Simulation summary

According to MACE-MPA-0 (machine-learned potential), tetragonal VCoCd2 in P4/mmm has a modulus of rigidity (Hill average) of 43.37 GPa, a Hill-averaged Young's modulus of 114.7 GPa, a frequency of the highest optical mode at Γ in the computed cell of 241.4 cm^-1, a Poisson's ratio (Voigt–Reuss–Hill average) of 0.322, a polycrystalline longitudinal elastic wave velocity v_l of 4.415 km/s and a transverse wave speed c_T in a polycrystalline solid of 2.264 km/s.
According to DFT (PBEsol), rhombohedral LiScHf2O6 in R3 has a modulus of rigidity (Hill average) of 83.18 GPa, a Hill-averaged Young's modulus of 210.1 GPa, an elastic stiffness constant C11 of 267.7 GPa, an elastic stiffness constant C12 of 108.3 GPa and an elastic stiffness constant C13 of 88.01 GPa.
At the MACE-MPA-0 (machine-learned potential) level, monoclinic NbNi5 in C2/m shows a modulus of rigidity (Hill average) of 87.53 GPa, a Hill-averaged Young's modulus of 230.9 GPa, a Poisson's ratio (Voigt–Reuss–Hill average) of 0.319, a polycrystalline longitudinal elastic wave velocity v_l of 6.080 km/s, a transverse wave speed c_T in a polycrystalline solid of 3.135 km/s and a Θ_D (elastic) of 456.4 K.
At the GFN1-xTB (tight binding) level, monoclinic Pb5MgSe6 in C2/m shows a modulus of rigidity (Hill average) of 39.15 GPa, a Hill-averaged Young's modulus of 101.6 GPa, a Poisson's ratio (Voigt–Reuss–Hill average) of 0.298, a polycrystalline longitudinal elastic wave velocity v_l of 4.001 km/s, a transverse wave speed c_T in a polycrystalline solid of 2.148 km/s and a Θ_D (elastic) of 244.1 K.
At the SevenNet-0 (machine-learned potential) level, orthorhombic InB2Al2P5 in C2221 shows a modulus of rigidity (Hill average) of 34.75 GPa, a Hill-averaged Young's modulus of 93.43 GPa, a Poisson's ratio (Voigt–Reuss–Hill average) of 0.344, a Vickers hardness (empirical model) of 5.247 GPa, a polycrystalline longitudinal elastic wave velocity v_l of 6.690 km/s and a transverse wave speed c_T in a polycrystalline solid of 3.259 km/s.
According to MACE-MPA-0 (machine-learned potential), rhombohedral Hg3BeSTe3 in R3m has a modulus of rigidity (Hill average) of 15.31 GPa, a Hill-averaged Young's modulus of 40.79 GPa, an elastic stiffness constant C11 of 60.53 GPa, an elastic stiffness constant C12 of 27.98 GPa, an elastic stiffness constant C13 of 26.93 GPa and an elastic stiffness constant C33 of 82.04 GPa.
According to PET-MAD-S 1.6 (machine-learned potential), orthorhombic Pd2AgSn in Pmmm has a modulus of rigidity (Hill average) of 34.44 GPa, a Hill-averaged Young's modulus of 93.85 GPa, a Poisson's ratio (Voigt–Reuss–Hill average) of 0.362, a polycrystalline longitudinal elastic wave velocity v_l of 3.846 km/s, a transverse wave speed c_T in a polycrystalline solid of 1.787 km/s and a Θ_D (elastic) of 233.4 K.
At the MACE-MPA-0 (machine-learned potential) level, Sc5Rh4Pd in P4/mmm shows a modulus of rigidity (Hill average) of 50.07 GPa, a Hill-averaged Young's modulus of 132.8 GPa, an elastic stiffness constant C11 of 198.5 GPa, an elastic stiffness constant C12 of 92.30 GPa, an elastic stiffness constant C13 of 95.30 GPa and an elastic stiffness constant C33 of 182.4 GPa.
At the DFT (PBEsol) level, tetragonal B2PSb in I-42d shows a modulus of rigidity (Hill average) of 118.5 GPa, a Hill-averaged Young's modulus of 275.2 GPa, an elastic stiffness constant C11 of 261.6 GPa, an elastic stiffness constant C12 of 69.02 GPa and an elastic stiffness constant C13 of 76.33 GPa.
According to PET-OMAD-S (machine-learned potential), tetragonal Sr2InAg4Ga3 in P-4m2 has a modulus of rigidity (Hill average) of 19.39 GPa, a Hill-averaged Young's modulus of 52.51 GPa, an elastic stiffness constant C11 of 85.55 GPa, an elastic stiffness constant C12 of 32.99 GPa, an elastic stiffness constant C13 of 56.80 GPa and an elastic stiffness constant C33 of 82.18 GPa.
According to PET-MAD-S 1.6 (machine-learned potential), monoclinic In2AlP2As in Cm has a modulus of rigidity (Hill average) of 33.95 GPa, a Hill-averaged Young's modulus of 86.88 GPa, a Poisson's ratio (Voigt–Reuss–Hill average) of 0.280, a Vickers hardness (empirical model) of 5.126 GPa, a polycrystalline longitudinal elastic wave velocity v_l of 5.012 km/s and a transverse wave speed c_T in a polycrystalline solid of 2.772 km/s.
According to PET-OMat-S (machine-learned potential), monoclinic Sr2Mg2ZnGa3Si4 in Cm has a modulus of rigidity (Hill average) of 25.90 GPa, a Hill-averaged Young's modulus of 66.34 GPa, a Poisson's ratio (Voigt–Reuss–Hill average) of 0.281, a polycrystalline longitudinal elastic wave velocity v_l of 4.549 km/s, a transverse wave speed c_T in a polycrystalline solid of 2.513 km/s and a Θ_D (elastic) of 304.1 K.
According to PET-OMat-S (machine-learned potential), MgCo6As4 in P-6m2 has a modulus of rigidity (Hill average) of 69.91 GPa, a Hill-averaged Young's modulus of 183.7 GPa, an elastic stiffness constant C11 of 271.3 GPa, an elastic stiffness constant C12 of 117.9 GPa, an elastic stiffness constant C13 of 121.1 GPa and an elastic stiffness constant C33 of 222.8 GPa.
According to SevenNet-l3i5 (machine-learned potential), cubic Ti (titanium) in Fd-3m has a modulus of rigidity (Hill average) of 14.87 GPa, a Hill-averaged Young's modulus of 41.85 GPa, an elastic stiffness constant C11 of 93.86 GPa, an elastic stiffness constant C12 of 66.11 GPa, an elastic stiffness constant C44 of 15.57 GPa and a Poisson's ratio (Voigt–Reuss–Hill average) of 0.407. Experiment gives Ti (P63/mmc) a Poisson's ratio of 0.34 (>99% purity). Experiment gives Ti (α (hcp), P63/mmc) a shear modulus of 44 GPa (293 K). Experiment gives Ti (α, hcp, P63/mmc) a Young's modulus of 116 GPa (annealed).
According to PET-OMat-S (machine-learned potential), rhombohedral ordered ErTe0.5S0.5 in R-3m has a modulus of rigidity (Hill average) of 32.22 GPa, a Hill-averaged Young's modulus of 84.81 GPa, an elastic stiffness constant C11 of 114.0 GPa, an elastic stiffness constant C12 of 48.46 GPa, an elastic stiffness constant C13 of 62.13 GPa and an elastic stiffness constant C33 of 119.6 GPa.
At the PET-OMat-S (machine-learned potential) level, trigonal Mg2Be4Se3Te3 in P3m1 shows a modulus of rigidity (Hill average) of 25.79 GPa, a Hill-averaged Young's modulus of 66.26 GPa, an elastic stiffness constant C11 of 87.95 GPa, an elastic stiffness constant C12 of 31.36 GPa, an elastic stiffness constant C13 of 26.87 GPa and an elastic stiffness constant C33 of 118.6 GPa.
According to SevenNet-0 (machine-learned potential), rhombohedral RuPt2AgCu4 in R-3m has a modulus of rigidity (Hill average) of 35.72 GPa, a Hill-averaged Young's modulus of 99.94 GPa, an elastic stiffness constant C11 of 249.2 GPa, an elastic stiffness constant C12 of 141.0 GPa, an elastic stiffness constant C13 of 111.5 GPa and an elastic stiffness constant C33 of 260.2 GPa.
At the PET-OMat-S (machine-learned potential) level, trigonal ZnSb2O6 (zinc antimonate) in P-31m shows a modulus of rigidity (Hill average) of 48.70 GPa, a Hill-averaged Young's modulus of 128.5 GPa, an elastic stiffness constant C11 of 263.0 GPa, an elastic stiffness constant C12 of 128.0 GPa, an elastic stiffness constant C13 of 56.38 GPa and an elastic stiffness constant C33 of 142.8 GPa.
At the DFT (r2SCAN) level, cubic Ba6SnO8 in Fm-3m shows a modulus of rigidity (Hill average) of 38.27 GPa, a Hill-averaged Young's modulus of 98.88 GPa, an elastic stiffness constant C12 of 50.96 GPa, an elastic stiffness constant C44 of 35.75 GPa and a Poisson's ratio (Voigt–Reuss–Hill average) of 0.292.
According to MACE-MPA-0 (machine-learned potential), trigonal Nb3Al2Mo4 in P-3m1 has a modulus of rigidity (Hill average) of 56.80 GPa, a Hill-averaged Young's modulus of 155.3 GPa, an elastic stiffness constant C11 of 277.3 GPa, an elastic stiffness constant C12 of 155.6 GPa, an elastic stiffness constant C13 of 143.3 GPa and an elastic stiffness constant C33 of 318.1 GPa.
According to MACE-MPA-0 (machine-learned potential), CdHgZnTe3 in P3m1 has a modulus of rigidity (Hill average) of 14.50 GPa, a Hill-averaged Young's modulus of 38.53 GPa, an elastic stiffness constant C11 of 59.81 GPa, an elastic stiffness constant C12 of 27.36 GPa, an elastic stiffness constant C13 of 22.87 GPa and an elastic stiffness constant C33 of 71.11 GPa.
According to PET-OMAD-S (machine-learned potential), orthorhombic ScAuGa in Imm2 has a modulus of rigidity (Hill average) of 54.44 GPa, a Hill-averaged Young's modulus of 139.5 GPa, a structural energy difference relative to the P-6m2 form of -3.84 meV/atom, a Poisson's ratio (Voigt–Reuss–Hill average) of 0.281, a polycrystalline longitudinal elastic wave velocity v_l of 4.300 km/s and a transverse wave speed c_T in a polycrystalline solid of 2.373 km/s.
At the SevenNet-0 (machine-learned potential) level, W8Al in Immm shows a modulus of rigidity (Hill average) of 27.39 GPa, a Hill-averaged Young's modulus of 79.63 GPa, a Poisson's ratio (Voigt–Reuss–Hill average) of 0.454, a polycrystalline longitudinal elastic wave velocity v_l of 4.340 km/s, a transverse wave speed c_T in a polycrystalline solid of 1.263 km/s and a Θ_D (elastic) of 169.8 K.
At the MACE-MPA-0 (machine-learned potential) level, Y2ZrP3 in P-3m1 shows a modulus of rigidity (Hill average) of 72.46 GPa, a Hill-averaged Young's modulus of 176.2 GPa, an elastic stiffness constant C11 of 191.4 GPa, an elastic stiffness constant C12 of 46.71 GPa, an elastic stiffness constant C13 of 68.52 GPa and an elastic stiffness constant C33 of 179.2 GPa.
According to DFT (r2SCAN), rhombohedral Sr2AuP in R3m (in the Ba2AuP lattice) has a modulus of rigidity (Hill average) of 8.16 GPa, a Hill-averaged Young's modulus of 20.82 GPa, an elastic stiffness constant C11 of 41.30 GPa, an elastic stiffness constant C12 of 10.94 GPa and an elastic stiffness constant C13 of 2.68 GPa.
At the MACE-MPA-0 (machine-learned potential) level, trigonal Co2NiAg3 in P3m1 shows a modulus of rigidity (Hill average) of 41.94 GPa, a Hill-averaged Young's modulus of 113.0 GPa, an elastic stiffness constant C11 of 207.3 GPa, an elastic stiffness constant C12 of 120.4 GPa, an elastic stiffness constant C13 of 66.95 GPa and an elastic stiffness constant C33 of 195.5 GPa.
According to DFT (PBEsol), WAs in P4/nmm (on the lattice of WSi) (remark: doubtful: differences from other cells or methods may come from unequal k-meshes, smearings or other settings) has a modulus of rigidity (Hill average) of 169.4 GPa, a Hill-averaged Young's modulus of 434.9 GPa, an elastic stiffness constant C11 of 528.3 GPa, an elastic stiffness constant C12 of 272.2 GPa, an elastic stiffness constant C13 of 220.2 GPa and an elastic stiffness constant C33 of 531.5 GPa.
At the DFT (PBEsol) level, cubic La2Si2O7 (lanthanum disilicate) in Fd-3m shows a modulus of rigidity (Hill average) of 98.06 GPa, a Hill-averaged Young's modulus of 254.1 GPa, an elastic stiffness constant C11 of 317.1 GPa, an elastic stiffness constant C12 of 152.0 GPa and an elastic stiffness constant C44 of 110.0 GPa.
At the MACE-MPA-0 (machine-learned potential) level, Mg2Pt2ZnIn in P-4m2 shows a modulus of rigidity (Hill average) of 14.52 GPa, a Hill-averaged Young's modulus of 40.86 GPa, an elastic stiffness constant C11 of 98.44 GPa, an elastic stiffness constant C12 of 61.64 GPa, an elastic stiffness constant C13 of 60.33 GPa and an elastic stiffness constant C33 of 99.34 GPa.
According to PET-MAD-S 1.6 (machine-learned potential), cubic LiRa2ReO6 in Fm-3m has a modulus of rigidity (Hill average) of 60.22 GPa, a Hill-averaged Young's modulus of 131.7 GPa, an elastic stiffness constant C11 of 114.7 GPa, an elastic stiffness constant C12 of 23.54 GPa, an elastic stiffness constant C44 of 72.55 GPa and a Poisson's ratio (Voigt–Reuss–Hill average) of 0.093.
According to SevenNet-l3i5 (machine-learned potential), rhombohedral ZnIrF6 in R-3 has a modulus of rigidity (Hill average) of 8.57 GPa, a Hill-averaged Young's modulus of 22.57 GPa, an elastic stiffness constant C11 of 29.96 GPa, an elastic stiffness constant C12 of 6.57 GPa, an elastic stiffness constant C13 of 19.09 GPa and an elastic stiffness constant C33 of 54.77 GPa.
According to MACE-MPA-0 (machine-learned potential), cubic YSi3 in Pm-3m has a modulus of rigidity (Hill average) of 27.29 GPa, a Hill-averaged Young's modulus of 75.30 GPa, an elastic stiffness constant C11 of 128.3 GPa, an elastic stiffness constant C12 of 92.63 GPa, an elastic stiffness constant C44 of 36.25 GPa and a Poisson's ratio (Voigt–Reuss–Hill average) of 0.380.